La on Y's site in cubic Y2O3 (Ia-3) (on the 8a site with 6 O neighbours at a mean 2.28 Å) was studied in DD-RSH-CAM (remark: this charge state isn't settled), where its dNN(La–O) at q = +2 equals 2.28 Å, its La off-site displacement, q = +2 equals 0.44 Å, its dNN(La–O) at q = +1 equals 2.39 Å, its La off-site displacement, q = +1 equals 0.01 Å, its dNN(La–O) at q = -1 equals 2.39 Å and its La off-site displacement, q = -1 equals 0.15 Å.
Within r²SCAN, a La substitutional on Si (La(Si)) in zircon-type HfSiO4 is found to have a dNN(La–O) at q = -1 of 2.14 Å and a La off-site displacement, q = -1 of 0.68 Å.